How well do first-principles methods describe B2 ScAl (Pm-3m)?

Lattice constant a. Experiment gives 3.45 Å (CsCl type, 298 K). Calculations give 3.36 Å with PBE0, 3.307 Å with DFT (LDA), 3.36 Å with r2SCAN0, 3.38 Å with DFT-PBE, 3.372 Å with DFT-r2SCAN, 3.406 Å with vdW-DF2, 3.414 Å with BLYP, 3.342 Å with HSEsol, 3.304 Å with HSE06+D3, 3.352 Å with MS2, 3.366 Å with DFT-HSE06, 3.382 Å with B3LYP, 3.41 Å with RPBE and 3.345 Å with DFT-PBEsol.